DFT results

compound  symmetry  system  method  remark  result
MnCoPtAu  Pmmm  -  AM05  not the ground state; doubtful: the run may have ended in a false, metastable or unconverged electronic or spin state  spin polarization near the Fermi level -63.86 %
Mg2Cd4TeSSe4  C2/m  under biaxial strain of -0.75% in the (001) plane  DFT (PBEsol)  -  lowest zone-centre optic mode frequency (negative when imaginary) -32.63 cm⁻¹
TaV2Pd2  Fmmm  -  HSE06 hybrid DFT  -  density of electronic states g(E) within roughly 0.4 eV on either side of the Fermi level 0.629 states/eV per atom; highest Gamma-point phonon wavenumber of the calculated cell 264.2 cm⁻¹; energy of mixing ΔE_mix (reference states: Ta3Pd2 and V3Pd2, both in space group I4/mmm) 83.34 meV per atom
Li4TeSeS4  C2/m  -  HSE06 hybrid DFT  without LO-TO splitting  maximum zone-center phonon frequency (no LO-TO splitting) 351 cm⁻¹